Simulation summary

With r2SCAN+rVV10, we obtain for Cu₂MgSiSe₂S₂ in C2, No. 5 a volume of 19.9 A^3/atom.